zinc-blende Si0.5Ge0.5, Sb incorporated on the Si sublattice adjacent to a Si vacancy defect, ordered compound, not a random alloy, M_tot(q = -1) = 2 μB, M_tot(q = -2) = 1 μB
functional: hybrid DFT (HSE06)
remark: the same atoms are lower as another defect; the spin is unsure; a lower electronic state was found; it has rearranged away from the named sites; such energies were too low in their lab check
vertical emission energy if radiative (electron capture at charge -1): 0.13 eV
vertical photoionization energy (hole release from charge -1): 0.96 eV

baddeleyite-type hafnium(IV) oxide, La incorporated on the Hf sublattice adjacent to Zr incorporated on the Hf sublattice, spin magnetic moments of 1 and 0 μB in charge states 0 and -1, respectively
functional: DFT (r2SCAN)
remark: such energies were too low in their lab check
vertical emission energy if radiative (electron capture at charge 0): 3.24 eV

bixbyite diindium trioxide (Ia-3), Ag incorporated on the In sublattice, 6-fold O-coordinated In site, mean distance 2.18 Å, total magnetic moment 1 μB for q = +1 and 0 μB for q = 0, metastable configuration for q = 0
functional: DD-r2SCAN
remark: a lower electronic state was found; such values missed their lab check
vertical emission energy if radiative (electron capture at charge +1): 1.09 eV
vertical photoionization energy (electron release from charge 0): 2.90 eV

beta-trisilicon tetranitride, C incorporated on the Si sublattice adjacent to Hf incorporated on the Si sublattice, spin magnetic moments of 0 and 1 μB in charge states -2 and -3, respectively
functional: DFT (r2SCAN)
remark: it has rearranged away from the named sites; such energies were too low in their lab check
vertical emission energy if radiative (electron capture at charge -2): 0.20 eV
vertical photoionization energy (electron release from charge -3): 1.87 eV
vertical emission energy if radiative (hole capture at charge -3): 3.12 eV
vertical photoionization energy (hole release from charge -2): 4.78 eV

periclase (magnesium monoxide), C incorporated on the O sublattice, spin magnetic moments of 1 and 0 μB in charge states +5 and +4, respectively
functional: hybrid DFT (HSE06)
remark: it has rearranged away from the named sites; one charge is never the lowest (negative U); an unsure charge correction; such energies were too low in their lab check
vertical emission energy if radiative (electron capture at charge +5): 4.75 eV
vertical photoionization energy (hole release from charge +5): 1.79 eV

zinc-blende gallium monoarsenide, Na incorporated on the Ga sublattice, spin magnetic moments of 0 and 1 μB in charge states 0 and -1, respectively
functional: hybrid DFT (HSE06)
remark: the spin is unsure; may be a broken-symmetry spin state; such energies were too low in their lab check
vertical emission energy if radiative (electron capture at charge 0): 0.93 eV
vertical photoionization energy (hole release from charge 0): 0.42 eV

4H-carborundum (P63mc), Y incorporated on the Si sublattice, quasi-cubic Si site, spin moment 1 μB in charge state 0 and 0 μB in charge state -1
functional: DFT (r2SCAN)
remark: such energies were too low in their lab check
vertical emission energy if radiative (electron capture at charge 0): 1.70 eV
vertical photoionization energy (electron release from charge -1): 2.35 eV
vertical emission energy if radiative (hole capture at charge -1): 0.25 eV
vertical photoionization energy (hole release from charge 0): 0.91 eV

fluorite calcium difluoride, O incorporated on the F sublattice, spin magnetic moments of 1 and 0 μB in charge states +2 and +1, respectively
functional: DFT (r2SCAN)
remark: one charge would lose its carrier to a band; such energies were too low in their lab check
vertical emission energy if radiative (electron capture at charge +2): 5.80 eV
vertical photoionization energy (hole release from charge +2): 2.23 eV